Simulation summary

[r2SCAN+rVV10] La5GeSe4 (I4/m) (remark: metallic, and in good metals electrons carry most of the heat): bulk-to-shear modulus ratio = 1.84, P-wave velocity V_P = 4.44 km/s, transverse sound velocity = 2.49 km/s, average sound velocity = 2.77 km/s, Debye temperature θ_D = 270 K, minimum lattice contribution to the thermal conductivity = 0.56 W/(m·K)